LaTaP2I2 (space group R-3m) by RPBE (remark: doubtful) => electronic density of states near the Fermi level (within about 0.2 eV) 0.181 states/eV per atom
InGaMgO4 (space group R3m) by GGA-PBEsol => static dielectric constant 10
ordered Sr0.5Ca0.5ZrO3 (space group I-42m), uniaxial strain ε = -1% along [001] by GGA-PBEsol => a 5.693 Å, length of lattice vector c 8.205 Å, calculated density 5.072 g/cm³, mean NN distance 2.160 Å, shortest O–neighbor distance in the first coordination shell 2.051 Å, d_max from O to its first coordination shell 2.091 Å
TaNbCN (space group R3m) by r2SCAN+rVV10 => electronic density of states near the Fermi level (within about 0.2 eV) 0.268 states/eV per atom, Fermi velocity averaged over the Fermi surface 8.268 10⁵ m/s
HfTeF2 (space group P4/mmm), under biaxial strain of -2% in the (001) plane by TPSS (remark: doubtful: so small a gap may close between the k-points) => calculated band gap 0.1 eV
Pb3Zr2TiO9 (space group Pm), under biaxial strain of -1% in the (001) plane by GGA-PBEsol => mean atomic volume 14 Å^3/atom
GeP, sheet, +1% biaxial strain in its plane by LDA => E_vac − E_VBM 5.8 eV
Pb6C5 (space group C2/m) by vdW-DF-cx (remark: doubtful: it includes the strain energy of another functional's geometry) => heat of formation 1.5 eV per atom